| compound | space group | system | theory | remark | result |
|---|---|---|---|---|---|
| BaGeP2Se8 | C2/m, monoclinic | - | DFT-PBEsol | - | volumetric mass density 5.051 g/cm3; mean distance to the closest neighbouring atom 2.371 Å; cell parameter a 10.50 Å; lattice parameter b 6.837 Å; unit-cell edge length c 9.110 Å; lattice angle β of the conventional cell 114.7 deg |
| Zn2Ga2O5 | R3m, rhombohedral | - | DFT-r2SCAN | - | reciprocal of the direction-averaged inverse hole effective mass 1.307 mₑ |
| MgZn5S3Se3 | P3m1, trigonal | +1.2% (0001) biaxial strain | DFT-r2SCAN | - | εzz (z normal to the (0001) plane) -0.742 % |
| RuPtGa2 | P4/mmm, tetragonal | - | DFT-r2SCAN | - | cell parameter a 4.195 Å; unit-cell edge length c 3.182 Å; volumetric mass density 12.92 g/cm3; mean distance to the closest neighbouring atom 2.633 Å |
| RbAlC2O6 | R-3 | - | DFT-HSE06 | - | computed Eg 6.7 eV |
| Li4Rh4PbSi3 | I4mm, tetragonal | - | PET-MAD-S 1.6 (machine-learned potential) | - | bulk modulus 64 GPa |
| Sb2SSe2 | C2/m, monoclinic | - | vdW-DF2 | - | volume 30 Å³/atom |
| WRu3 | Pm-3m, cubic | - | MACE-MPA-0 (machine-learned potential) | - | volume 15 Å³/atom |
| Zr2SnSe6 | P-3m1, trigonal | - | HSE06+D3(BJ) | - | computed minimum direct band gap 1.573 eV |
| ZrIr2As2 | I4/mmm, tetragonal | lattice parameters set to ZrCo2As2 values | DFT-HSE06 | - | computed Eg 0.0 eV |
| HfSe | I41md, tetragonal | - | MS-B86bl | - | computed Eg 0.0 eV |
| Rb2TlI3 | Immm, orthorhombic | -0.75% (001) biaxial strain | HISS+SOC | - | lowest optical phonon frequency at Γ (imaginary shown as negative) 20.04 1/cm |
| PdAuSn4 | P4/mmm, tetragonal | - | DFT-r2SCAN | - | density of states N(E) averaged over approximately EF ± 0.4 eV 0.415 states/eV per atom |
| D019 YMg3 | - | - | DFT-PBEsol | - | basal-plane resistivity due to electron-phonon scattering at 300 K 34.95 micro-ohm cm; phonon resistivity ρph parallel to c at T = 300 K 37.65 micro-ohm cm; λ 0.367; 300 K electron mean free path 4.927 nm |
| dimagnesium titanate (Mg2TiO4) | P-3m1, trigonal | - | rigid-ion Morse (force field) | - | volume 12 Å³/atom |
| RbKCl2 | Fm-3m, cubic | - | revPBE0 | without LO-TO splitting | highest optical phonon frequency at Γ 116 1/cm |